First-principles data

We ran PBEsol ΔSCF on r2SCAN+rVV10 geometries on a C atom (in C8H22HfN3; bonded to 3 H and C; one of 4 alike) of the adsorbed product of the step O-Hf(NEt2)3* + NH3 → O-Hf(NH2)(NEt2)2* + HNEt2 (earlier: Hf(NEt2)4 binds at O-H and loses NEt2 as HNEt2) on SiO$_2$(101) (α-cristobalite, single SiOH: 4.9 nm⁻²) (coverage 0.61 per nm²) (remark: its lab check passed, but had no case like this; the product may have lower forms) and found that its core-level C 1s binding energy (from the vacuum level of the adsorbate-free surface, calibrated to one measured line) is 289.90 eV.
When a C atom (bonded to 2 F, and to O and Ga of the surface) of intact adsorbed CF2 on bare amorphous InGaZnO$_4$ substrate (coverage 0.86 per nm²) is calculated with PBEsol ΔSCF on r2SCAN+rVV10 geometries (remark: its lab check passed, but had no case like this; one small patch, and a learned potential made the glass; at best metastable, as a reacted form is lower; a bond of the surface opens), the core-level C 1s binding energy (from the vacuum level of the adsorbate-free surface, calibrated to one measured line) is 294.89 eV.
We ran r2SCAN ΔSCF on r2SCAN+rVV10 geometries on a C atom (in CH3Ga; bonded to 3 H and Ga) of reacted GaMe3 (split into CH3Ga (on Rh) and 2 × CH3 (on Rh)) on bare Rh(111) slab (coverage 1.01 per nm²) (remark: its lab check passed, but had no case like this; other products may be lower) and found that its core-level C 1s binding energy (from the Fermi level, calibrated to one measured line) is 283.76 eV.
We ran PBEsol ΔSCF on r2SCAN+rVV10 geometries on a C atom (bonded to 3 H and C; one of 4 alike) of intact adsorbed Si(OEt)4 on bare Mo(110) slab (coverage 0.89 per nm²) (remark: its lab check passed, but had no case like this; partly dissociated, with a bond stretched by over 18%; the hole is probably overscreened in this small cell; a charge-transfer final state, so the main line may lie higher) and found that its core-level C 1s binding energy (from the Fermi level, calibrated to one measured line) is 285.63 eV.
When a C atom (bonded to 3 H and Si; C-Si 1.88 Å) of intact adsorbed SiMe2(NMe2)2 on bare α-Al2O3(0001) (coverage 0.73 per nm²) is calculated with r2SCAN ΔSCF on r2SCAN+rVV10 geometries (remark: its lab check passed, but had no case like this; at best metastable, as a reacted form is lower), the core-level C 1s binding energy (from the vacuum level of the adsorbate-free surface, calibrated to one measured line) is 290.37 eV.
We ran PBEsol ΔSCF on r2SCAN+rVV10 geometries on a C atom (in C6H15O3Si; bonded to 2 H, O and C; one of 2 alike) of reacted Si(OEt)4 (split into C6H15O3Si (on Si) and C2H5O (on Si)) on bare Si(100), with buckled dimers (p(2×2)) (coverage 0.85 per nm²) (remark: its lab check passed, but had no case like this; other products may be lower; less sure, as electrons probably drifted into a level that the hole pulls down) and found that its core-level C 1s binding energy (from the vacuum level of the adsorbate-free surface, calibrated to one measured line) is 292.76 eV.
When a C atom (bonded to F and 2 C; one of 2 alike) of intact adsorbed hexafluorobutadiene on CoSi$_2$(111) (bare, Si-Co-Si termination) (coverage 0.91 per nm²) is calculated with r2SCAN ΔSCF on r2SCAN+rVV10 geometries (remark: its lab check passed, but had no case like this; at best metastable, as a reacted form is lower), the core-level C 1s binding energy (from the Fermi level, calibrated to one measured line) is 286.17 eV.
We ran r2SCAN ΔSCF on r2SCAN+rVV10 geometries on a C atom (bonded to H, 2 C and Sr; one of 10 alike) of gaseous bis(cyclopentadienyl)strontium (SrCp2) (isolated molecule) (remark: its lab check passed, but lacked some of these elements) and found that its core-level C 1s binding energy (from the vacuum level, calibrated to one measured line) is 289.48 eV, its core-level C 1s binding-energy shift (relative to C bonded to 4 H in gaseous CH4) is -1.36 eV, its initial-state part of the C 1s shift (relative to C bonded to 4 H in gaseous CH4) is 0.13 eV and its final-state (screening) part of the C 1s shift (relative to C bonded to 4 H in gaseous CH4) is -1.49 eV.
When a C atom (in C5H7CuO2; bonded to 3 H and C; C-C 1.50 Å) of the adsorbed product of the step Cu(acac)2 → Cu(acac)* + acac* on bare Ru(0001) (coverage 0.99 per nm²) is calculated with PBEsol ΔSCF on r2SCAN+rVV10 geometries (remark: its lab check passed, but had no case like this; the product may have lower forms), the core-level C 1s binding energy (from the Fermi level, calibrated to one measured line) is 284.88 eV.
We ran RPBE ΔSCF on r2SCAN+rVV10 geometries on a C atom (bonded to 3 H and C; one of 2 alike) of intact adsorbed ZnEt2 on bare RuAl(110) (coverage 1.00 per nm²) (remark: its lab check passed, but had no case like this; at best metastable, as a reacted form is lower) and found that its core-level C 1s binding energy (from the Fermi level, calibrated to one measured line) is 284.42 eV.
We ran PBEsol ΔSCF on r2SCAN+rVV10 geometries on a C atom (in C2H3O2; bonded to 3 H and C) of reacted acetic acid (split into C2H3O2 (on Hf) and H (on O)) on hydroxylated m-HfO$_2$($\bar{1}$11) with 2.3 terminal OH, 2.3 bridging OH and 2.3 H$_2$O per nm² (coverage 0.76 per nm²) (remark: its lab check passed, but had no case like this; other products may be lower) and found that its core-level C 1s binding energy (from the vacuum level of the adsorbate-free surface, calibrated to one measured line) is 290.23 eV.
We ran r2SCAN ΔSCF on r2SCAN+rVV10 geometries on a C atom (bonded to H and 2 C, and to 2 Ir of the surface; C-C 1.47 to 1.51 Å, C-surface Ir 2.21 to 2.54 Å) of intact adsorbed CoCp2 on bare Ir(111) (coverage 0.98 per nm²) (remark: its lab check passed, but had no case like this; partly dissociated, with a bond stretched by over 18%) and found that its core-level C 1s binding energy (from the Fermi level, calibrated to one measured line) is 284.24 eV.